Simulation summary

Formula, Case, Method, Remark, "Br 3d5/2 binding energy (referenced to the Fermi level, calibrated to one measured line) [eV]"
clean Cu(111), "Br atom (bonded to Hf, and to Cu of the surface; one of 2 alike) of intact adsorbed HfBr4, at a coverage of 1.14/nm²", RPBE ΔSCF on r2SCAN+rVV10 geometries, "its lab check passed, but had no case like this", 69.06